First-principles data

When La2Er2Mg2InAl in #99 is calculated with r2SCAN, the rigidity modulus is 28 GPa and the elastic modulus is 70 GPa. We ran r2SCAN on Bi6IrO12 in #148 and found that its rigidity modulus is 50 GPa and its elastic modulus is 134 GPa. We ran r2SCAN+U on Ni7O8 in Fm-3m and found that its rigidity modulus is 99 GPa and its elastic modulus is 252 GPa. We ran r2SCAN on Co2MnAl in Fm-3m and found that its rigidity modulus is 118 GPa and its elastic modulus is 296 GPa. We ran r2SCAN+U on LiAlMo4O8 in P63mc and found that its rigidity modulus is 66 GPa and its elastic modulus is 175 GPa. When TiV3Pd8 in #47 is calculated with r2SCAN, the rigidity modulus is 69 GPa and the elastic modulus is 183 GPa. When tetragonal BaO2 in #139 is calculated with r2SCAN, the rigidity modulus is 40 GPa and the elastic modulus is 102 GPa. We ran r2SCAN on Cs5AgS2 in #14 and found that its rigidity modulus is 5 GPa and its elastic modulus is 12 GPa. We ran r2SCAN on HfNb3BiS in #99 and found that its rigidity modulus is 56 GPa and its elastic modulus is 141 GPa. When Ta2Fe3Ga in #166 is calculated with r2SCAN, the rigidity modulus is 115 GPa and the elastic modulus is 286 GPa. When AgCuHgSiS4 in I-4 is calculated with r2SCAN, the rigidity modulus is 22 GPa and the elastic modulus is 61 GPa. When Ho3Ta5Os8 in #221 is calculated with r2SCAN, the rigidity modulus is 98.8 GPa and the elastic modulus is 260 GPa.